{"formula": "Ga3AlSeTe5 (010) surface", "sg": "Cm", "case": "8.3 Å thin film", "xc": "PET-OMAD-S (machine-learned potential)", "E_surf [J/m^2]": 0.29}
{"formula": "BaIr2Sn2 (101) surface", "sg": "I4/mmm", "case": "12.5 Å thin film", "xc": "r2SCAN", "E_surf [J/m^2]": 1.00}
{"formula": "Ni3Au2CuSn6 (10-10) surface", "sg": "P-3m1", "case": "10.6 Å thin film", "xc": "PET-OMat-S (machine-learned potential)", "E_surf [J/m^2]": 0.76}
{"formula": "Cu2HfSe2Te (110) surface", "sg": "C2/m", "case": "7.7 Å thin film", "xc": "optB88-vdW", "remark": "doubtful: it includes the strain energy of another functional's geometry", "E_surf [J/m^2]": 0.62}
{"formula": "SrSn5Te6 (010) surface", "sg": "C2/m", "case": "20.2 Å thin film", "xc": "HISS", "remark": "doubtful: it includes the strain energy of another functional's geometry", "E_surf [J/m^2]": 0.31}
{"formula": "V3Ru2Fe2 (0001) surface", "sg": "R-3m", "case": "11.8 Å thin film", "xc": "r²SCAN+rVV10", "remark": "doubtful", "E_surf [J/m^2]": 3.04}
{"formula": "Na2CdSiSe4 (100) surface", "sg": "I-42m", "case": "11.2 Å thin film", "xc": "PBEsol", "E_surf [J/m^2]": 0.22}
{"formula": "Ti3GaN (100) surface", "sg": "P4/mbm", "case": "14.1 Å thin film", "xc": "r²SCAN+SOC", "remark": "doubtful: it includes the strain energy of another functional's geometry", "E_surf [J/m^2]": 2.21}